First-principles data

| crystal | symmetry | case | theory | remark | result |
|---|---|---|---|---|---|
| ZnAl | R-3m | Pb substituting for Al, 1 in 16 | DFT-PBE | - | N(E) within ~0.4 eV of E_F 0.324 states/eV per atom |
| ordered Si0.5Sn0.5 (10-10) | P63mc | 11.1 Å thick hydrogen-passivated film | DFT-PBE | - | film thickness t between the outermost non-hydrogen atom centers 8.554 Å; shortest distance between non-H atoms 2.606 Å |
| Au5 Cu1 Sn6 (100) | C2/m | film thickness 19.8 Å | DFT-r2SCAN | - | E_vac − E_F 4.67 eV |
| S5 Se1 W3 | - | two-dimensional (2D) nanosheet | DFT-HSE06 | doubtful | E_vac − E_CBM 3.39 eV |
| ordered Ga0.5Al0.5Sb (010) | Cm | film thickness 11.0 Å | DFT-PBE | - | ⟨d_NN⟩ 2.681 Å; film thickness t from the outermost nuclear positions 9.354 Å; separation of the closest pair of atoms 2.660 Å |
| Ag1 Cu2 Sn1 | - | thin film exposing the (100) face, thickness ≈ 9 Å, indices referred to the ordered cell, Ta substituted for the outermost Sn | DFT-PBEsol | - | ⟨d_NN⟩ 2.617 Å; vertical height h between the lowest and highest atoms 7.008 Å; distance from a substituent to the closest unsubstituted atom of the slab 2.579 Å |
| AlBP2 | - | Si substituting for Al in a sheet, 1 in 8 | DFT-PBEsol | - | lattice parameter along the a axis 3.473 Å; unit-cell edge length b 6.295 Å; vertical height h between the lowest and highest atoms 0.000 Å; average distance from the impurity site to the 3 nearest atoms 2.156 Å; relative change in area per atom -0.767 % |
| Al1 As4 B3 | P-43m | - | DFT-PBE | doubtful | ε(0) 11.4 |
| ordered In0.5Al0.5N | Pmn21 | - | DFT-PBE | - | bulk elastic modulus 152 GPa |
| HgZnS2 | P63mc | neutral S vacancy (next to 1 Hg and 3 Zn), 32-atom cell | DFT-PBEsol | - | average outward relaxation of the first-neighbor shell around the defect -0.155 Å; largest displacement of a host atom 1.527 Å |
| HfTaSSe3 | Cm | sheet, 1 layer | vdW-DF | - | N(E) within ~0.2 eV of E_F 0.355 states/eV per atom |
| ordered MgS0.75Te0.25 | Pm | - | PBE0 | - | calculated maximum gap around the Fermi energy 3.605 eV; calculated energy gap between occupied and unoccupied states 3.605 eV |
| B3N2P | P3m1 | S substituting for N (site 2 of 2), 1 in 8 | GFN1-xTB (tight binding) | - | N(E) within ~0.4 eV of E_F 0.117 states/eV per atom |
| WMoS3Se | Cm | sheet, 2 layers | DFT-PBE | - | calculated band gap E_g 1.08 eV |
| SnGeBi4Te8 | C2/m | sheet, 1 layer | rev-vdW-DF2 | - | ionization energy 5.15 eV |
| Hf1 Ni1 O3 | R-3 | v_Hf× defect, simulation box of 40 atoms | DFT-PBE | - | net magnetic moment of the simulation cell (spin only) 12 μB; largest atomic spin magnetic moment 1.576 μB |
| O2 Ta1 (110) | I41/amd | film thickness 7.1 Å | DFT-r2SCAN | - | N(E) within ~0.2 eV of E_F 0.098 states/eV per atom |
| Mg1 Pb1 S6 Zr2 | Pm | Pb_i× defect, supercell size: 30 atoms, reference: pure elements | r2SCAN+SOC | doubtful: it includes the strain energy of another functional's geometry | defect formation enthalpy ΔH_f 0.50 eV |
| Ag1 Al6 Co1 Cu2 | P3m1 | Cd_Cu defect (next to 3 Ag and 8 Al), 1 in every 6 substituted | DFT-PBEsol | - | lattice parameter along the a axis 4.174 Å; lattice constant c 10.13 Å; average distance from the impurity site to the 11 nearest atoms 2.761 Å; per-atom volume change ΔV/V_0 2.911 % |
| ordered W0.5Mo0.5Se2 | P-6m2 | N_Se defect (next to 3 Mo), 1 in every 16 substituted | DFT-HSE06 | - | calculated energy gap between occupied and unoccupied states 0.000 eV |
| Hf1 Mo1 S4 | Pm | - | DFT (LDA) | - | N(E) within ~0.2 eV of E_F 0.542 states/eV per atom |
| SiGeC2 | Cm | - | HSE06@PBE | - | calculated band gap E_g 3.28 eV |
| orthorhombic Ag2Se (100) | - | film thickness 9.0 Å | TPSS | - | ionization energy 5.21 eV |
| In2 O7 Si2 (110) | C2/m | film thickness 15.6 Å | DFT-PBEsol | - | E_vac − E_CBM 4.94 eV |